First-principles data

PBEsol predicts that Y2MnGa3 (space group P63/mmc) has a DOS within ~0.4 eV of EF of 0.745 states/eV per atom, a spin polarization ratio near the Fermi energy of -22.18 %, a polycrystalline shear modulus in the Voigt-Reuss-Hill approximation of 55.90 GPa, an E_VRH of 136.3 GPa, a c11 of 146.9 GPa and a c12 of 37.61 GPa.

PET-MAD-S 1.6 (machine-learned potential) gives Ca4Nb4SnGe3 (space group Amm2) a polycrystalline shear modulus in the Voigt-Reuss-Hill approximation of 37.51 GPa, an E_VRH of 95.31 GPa, a maximum zone-centre vibrational frequency of the computational cell of 247.0 cm⁻¹, a ΔE_mix vs. I4/mmm CaNbGe and I4/mmm CaNbSn of 12.20 meV atom⁻¹, a polycrystalline Poisson's ratio ν (Hill average) of 0.271 and a polycrystalline longitudinal elastic wave velocity vl of 4.757 km/s.

LDA gives the (001) face of rock-salt GdP (film thickness 11.3 Å) a net magnetic moment μ of 3.51 μ_B/atom.

r2SCAN+rVV10 predicts that the (11-20) face of BeCdSSe (space group P3m1) (film thickness 13.3 Å) has an E_vac − E_CBM of 3.47 eV.